Simulation summary

With LDA, we obtain for Al2CS (R3m, #160) a density of states within about 0.4 eV of the Fermi level of 0.135 states/eV per atom.